DFT results

We ran r2SCAN on a neutral Pd vacancy (9-fold site) in Pd3Se [P1] (32-atom cell) and found that its electronic density of states near the Fermi level (within about 0.4 eV) is 0.489 states/eV per atom.

When Ni at the Zn position (site 3 of 3) in tetragonal MgLa2Zn4Si3 [P-4m2] (12.5% Ni doping) is calculated with PBEsol (remark: doubtful), the electronic density of states near the Fermi level (within about 0.4 eV) is 0.284 states/eV per atom.

When substitutional Hf in face-centered cubic zirconium (on 1 of 27 sublattice sites) is calculated with HSE06, the electronic density of states near the Fermi level (within about 0.4 eV) is 1.179 states/eV per atom.

We ran HISS on Ba substituting for Sr in Sr2PdCuAs2 [P-6m2] (1 in 8) (remark: doubtful) and found that its electronic density of states near the Fermi level (within about 0.4 eV) is 0.193 states/eV per atom.

When Zn at the Al position in tetragonal Sc6Al2CN [I4/mmm] (on 1 of 6 sublattice sites) is calculated with HSE06, the electronic density of states near the Fermi level (within about 0.4 eV) is 0.244 states/eV per atom.

We ran r2SCAN on the neutral C vacancy (next to 3 Ta and 3 Y) in triclinic Y2Ta2C3 [P-1] (periodic cell with 35 atoms) and found that its electronic density of states near the Fermi level (within about 0.4 eV) is 0.426 states/eV per atom.

We ran optB86b-vdW on Pb at the Zr position in CdI2-type zirconium ditelluride (25% Pb doping) and found that its electronic density of states near the Fermi level (within about 0.4 eV) is 0.541 states/eV per atom.

We ran r2SCAN on the neutral Rh vacancy in tetragonal RuRh2 [I4/mmm] (periodic cell with 27 atoms) and found that its electronic density of states near the Fermi level (within about 0.4 eV) is 1.096 states/eV per atom.

We ran HSE06 on a neutral Au vacancy (8-fold site) in Sc6Au5Ga [C2/m] (36-atom cell) and found that its electronic density of states near the Fermi level (within about 0.4 eV) is 0.462 states/eV per atom.

When the neutral S vacancy (site 6 of 7) in triclinic Ta2W2S7Te [P1] (periodic cell with 24 atoms) is calculated with rVV10 (remark: doubtful: it relaxed to a cell whose proportions differ from the given one's by over 8%), the electronic density of states near the Fermi level (within about 0.4 eV) is 0.375 states/eV per atom.

We ran HSE06 on Zr5Rh2Pt [Fmmm] and found that its electronic density of states near the Fermi level (within about 0.4 eV) is 0.836 states/eV per atom.

When Cd at the Cu position in A-site-ordered perovskite NaCu3V4O12 (on 1 of 6 sublattice sites) is calculated with PBEsol (remark: doubtful: the cells may differ in a second way, such as a distortion that only some of them made, so their differences needn't come from the stated change), the electronic density of states near the Fermi level (within about 0.4 eV) is 0.316 states/eV per atom.